First-principles data

Compound & Space group & Case & Functional & Computed widest band gap in the vicinity of the Fermi level [eV] & Computed gap between the highest occupied and lowest unoccupied levels [eV] & lab value \\
\hline
Mg$_2$SiO$_4$ & Cmc2$_1$ & palladium-on-magnesium substitution (4-fold site), sublattice concentration 1/12 & r2SCAN+rVV10 & 2.083 & 2.083 & undoped Mg2SiO4 (forsterite, Pnma): band gap 8.7 eV (300 K, normal-incidence specular reflectance) \\
ordered YIn$_{0.5}$Al$_{0.5}$N$_2$ & Pm & - & vdW-DF & 1.151 & 1.151 & - \\